DFT (PBEsol) predicts that the (110) face of Hf-Au compound HfAu (P4/nmm) has a surface energy per unit area of 1.69 J m-2.

r2SCAN meta-GGA gives the (001) face of Cu₈GeS₆ (Pna2₁) a surface energy per unit area of 0.29 J m-2.